First-principles data

We ran DFT (r2SCAN) on Sr3Sc2O6 (I4/mmm) and found that its E_form is -3.38 eV atom⁻¹.
When Pb1 S3 Sr2 (P-3m1, No. 164) is calculated with r2SCAN+SOC, the E_form is -1.84 eV atom⁻¹.
When As4 Be1 Ge1 Mg1 Si1 (I-4, No. 82) is calculated with DFT (r2SCAN), the E_form is -0.29 eV atom⁻¹.
We ran PET-OMAD-S (machine-learned potential) on ordered Hf0.25Zr0.75B (Cm, No. 8) and found that its E_form is -0.79 eV atom⁻¹.
When B4 Co1 Ni5 Sc2 (Cmmm, No. 65) is calculated with DFT (r2SCAN), the E_form is -0.52 eV atom⁻¹.
We ran DFT (r2SCAN) on CaSiGeO5 (C2/c) and found that its E_form is -2.74 eV atom⁻¹.
When CdZn6O7 (R3m) is calculated with GAM (remark: doubtful: it includes the strain energy of another functional's geometry), the E_form is -1.19 eV atom⁻¹.
We ran DFT (LDA) on Au1 In1 Pd3 Sn1 (P3m1, No. 156) (remark: doubtful: it includes the strain energy of another functional's geometry) and found that its E_form is -0.46 eV atom⁻¹.
When C2 In1 Sn1 Ti4 (P-6m2, No. 187) is calculated with OFR2 (remark: doubtful: it includes the strain energy of another functional's geometry), the E_form is -0.82 eV atom⁻¹.
When Ir1 Si1 Ta1 (F-43m, No. 216) is calculated with DFT (PBEsol), the E_form is -0.72 eV atom⁻¹.
When Au1 Ir1 Mg4 Sn2 (P-6m2, No. 187) is calculated with MS-PBEl, the E_form is -0.40 eV atom⁻¹.
We ran DFT (r2SCAN) on BaPb2SnTe4 (P2/m) and found that its E_form is -0.81 eV atom⁻¹.